* AuNi2Sn2 (P3m1, trigonal), external pressure of 3 GPa: HSE06 electronic DOS in a window of about ±0.2 eV centered on the Fermi energy 0.289 states/eV per atom
* TaZnPtNi (I-4m2): HSE06 electronic DOS in a window of about ±0.2 eV centered on the Fermi energy 0.447 states/eV per atom, ⟨vF⟩ 4.147 10⁵ m/s
* Sc2TiN2 (R-3m), on the lattice of Sc2ZrN2: HSE06 electronic DOS in a window of about ±0.2 eV centered on the Fermi energy 0.320 states/eV per atom
* LuCoIrGe2 (I-4m2), +0.75% biaxial strain in the (001) plane: PBEsol electronic DOS in a window of about ±0.2 eV centered on the Fermi energy 0.468 states/eV per atom, energy relative to the unstrained structure 1.527 meV/atom, average in-plane normal stress (+ tensile, − compressive) 1.899 GPa
* TaRuNiAl (P4mm): LDA electronic DOS in a window of about ±0.2 eV centered on the Fermi energy 0.832 states/eV per atom, ⟨vF⟩ 3.427 10⁵ m/s
* gamma-TiAl (P4/mmm): LDA electronic DOS in a window of about ±0.2 eV centered on the Fermi energy 0.922 states/eV per atom, ⟨vF⟩ 3.627 10⁵ m/s
* TiVW2 (P4/mmm, tetragonal): r2SCAN electronic DOS in a window of about ±0.2 eV centered on the Fermi energy 1.223 states/eV per atom, ⟨vF⟩ 4.412 10⁵ m/s, ħω_p (directional average) 7.312 eV, ab-plane unscreened plasma frequency 7.597 eV, ωp ∥ c 6.708 eV, directionally averaged resistivity–mean free path product 5.020 10⁻¹⁶ Ω m²
* Co3Ru3TaW (P4mm, tetragonal): WC electronic DOS in a window of about ±0.2 eV centered on the Fermi energy 0.888 states/eV per atom
* AsGa2InN2 (P3m1, trigonal), (10-10) plane strained biaxially by +3.6%: MN15-L electronic DOS in a window of about ±0.2 eV centered on the Fermi energy 0.093 states/eV per atom
* B2CTa2W (Amm2, orthorhombic): HSE06 electronic DOS in a window of about ±0.2 eV centered on the Fermi energy 0.416 states/eV per atom
* CuIn2Zr (P4/mmm, tetragonal): HSE06 electronic DOS in a window of about ±0.2 eV centered on the Fermi energy 0.272 states/eV per atom, ⟨vF⟩ 7.488 10⁵ m/s, shear modulus (VRH average) 58.02 GPa, Young's modulus (Voigt–Reuss–Hill average) 145.3 GPa, elastic stiffness constant C11 157.1 GPa, elastic stiffness constant C12 66.02 GPa
* PdV2 (Fmmm, orthorhombic): SCAN+rVV10 electronic DOS in a window of about ±0.2 eV centered on the Fermi energy 0.967 states/eV per atom, ⟨vF⟩ 3.346 10⁵ m/s, relative energy E_rel (reference: P4/nmm structure) 27.50 meV/atom
* Cu4GaLa (Cmmm, orthorhombic): HSE06 electronic DOS in a window of about ±0.2 eV centered on the Fermi energy 0.378 states/eV per atom
* CaCu2GaSi (I4mm, tetragonal), in the CaRh2GaSi lattice: AM05 electronic DOS in a window of about ±0.2 eV centered on the Fermi energy 0.421 states/eV per atom
* Ti2HfRh3 (P4/mmm): PBEsol electronic DOS in a window of about ±0.2 eV centered on the Fermi energy 0.943 states/eV per atom, shear modulus (VRH average) 52.56 GPa, Young's modulus (Voigt–Reuss–Hill average) 145.2 GPa, elastic stiffness constant C11 252.6 GPa, elastic stiffness constant C12 175.7 GPa, elastic stiffness constant C13 167.9 GPa
* Ti3Y (Cmcm, orthorhombic): HSE06 electronic DOS in a window of about ±0.2 eV centered on the Fermi energy 0.628 states/eV per atom
* Cu2Sb2Th (P-3m1, trigonal): r2SCAN electronic DOS in a window of about ±0.2 eV centered on the Fermi energy 0.090 states/eV per atom
* GaIrMgRu (F-43m, cubic), in the MgRuIrSn lattice: r2SCAN electronic DOS in a window of about ±0.2 eV centered on the Fermi energy 0.933 states/eV per atom, ⟨vF⟩ 4.687 10⁵ m/s, ħω_p (directional average) 6.478 eV, directionally averaged resistivity–mean free path product 6.565 10⁻¹⁶ Ω m²
* Cr6S (P-31m, trigonal): LDA electronic DOS in a window of about ±0.2 eV centered on the Fermi energy 0.906 states/eV per atom
* Ca2N2H (C2/c), on the lattice of Ba2N2H: HISS (remark: doubtful: the k-mesh, or the interpolation on it, may be too coarse) electronic DOS in a window of about ±0.2 eV centered on the Fermi energy 0.181 states/eV per atom
* GaZr3 (P63/mmc, hexagonal): r2SCAN+rVV10 electronic DOS in a window of about ±0.2 eV centered on the Fermi energy 0.835 states/eV per atom
* Ca2Pd2Si (Immm, orthorhombic): r2SCAN+SOC (remark: doubtful) electronic DOS in a window of about ±0.2 eV centered on the Fermi energy 0.454 states/eV per atom
* CaIrRh3Y (R3m, rhombohedral): mBEEF electronic DOS in a window of about ±0.2 eV centered on the Fermi energy 0.784 states/eV per atom
* AgAl3 (Pmmm, orthorhombic): optB88-vdW electronic DOS in a window of about ±0.2 eV centered on the Fermi energy 0.315 states/eV per atom